Computed values

AlBN2 (Pmc2_1, orthorhombic), -3.6% biaxial strain parallel to (100)
functional: r²SCAN
unit-cell edge length a: 2.886 Å
b: 4.823 Å
c-axis lattice parameter: 4.390 Å
mass density: 3.576 g/cc
mean nearest-neighbour (NN) spacing: 1.631 Å
shortest B–neighbor distance in the first coordination shell: 1.516 Å

Rh3Pt3Au2Zn4 (I4/mmm, tetragonal), uniaxially strained by -1.6% along [001]
functional: SevenNet-0 (machine-learned potential)
atomic volume: 15 Å^3/atom

TaCu2 (I4/mmm, tetragonal)
functional: r²SCAN
(ρλ)_ab: 5.106 10⁻¹⁶ Ω m²
ρ_0λ along c: 8.140 10⁻¹⁶ Ω m²

stannite Cu2ZnSiTe4 (I-42m, tetragonal), uniaxially strained by -0.75% along [110]
functional: GGA-PBEsol
remark: without LO-TO splitting
maximum zone-center phonon frequency (no LO-TO splitting): 346 1/cm

Ta2NbW5 (P-4m2, tetragonal)
functional: SevenNet-l3i5 (machine-learned potential)
formation energy from the elements: -0.1 eV/atom

Ga2Al2PAs3 (Fmm2, orthorhombic), +1.5% biaxial strain parallel to (001)
functional: HSE06
theoretical band gap E_g: 1.9 eV

MgVI4 (R-3m)
functional: r2SCAN+D3(BJ)
lowest optical-branch frequency at the BZ center (negative for an imaginary mode): 17.28 1/cm

HgTlInSnI4 (Cm, monoclinic)
functional: MACE-MPA-0 (machine-learned potential)
formation energy from the elements: -0.6 eV/atom

MnIr3 (Pm-3m, cubic)
functional: GGA-PBEsol
DOS near E_F (about ±0.2 eV): 0.902 states/eV per atom
mean carrier speed at the Fermi energy: 4.383 10⁵ m/s
spin polarisation in the vicinity of the Fermi level: 45.28 %
largest single-site spin moment (m_max): 2.284 μB

Mg4ZnGa (I422, tetragonal)
functional: r²SCAN
lowest optical-branch frequency at the BZ center (negative for an imaginary mode): 114.9 1/cm

KSnH (Ama2), -3% biaxial strain in the (001) plane
functional: r²SCAN
remark: without LO-TO splitting
maximum zone-center phonon frequency (no LO-TO splitting): 1552 1/cm

CoRh2Zn (P4/mmm, tetragonal)
functional: r²SCAN
atomic volume: 13 Å^3/atom

CoAuBi3 (P2_1/m, monoclinic), +1% biaxial strain parallel to (001)
functional: optB88-vdW
DOS near E_F (about ±0.2 eV): 0.613 states/eV per atom

lanthanum fluoride selenide (P6_3mc, hexagonal)
functional: r²SCAN
atomic volume: 25 Å^3/atom

BaSr3Pd (Pm-3m)
functional: LDA
atomic volume: 42 Å^3/atom

CaBiO3 (R3), at 10 GPa
functional: MGGAC
theoretical band gap E_g: 2.8 eV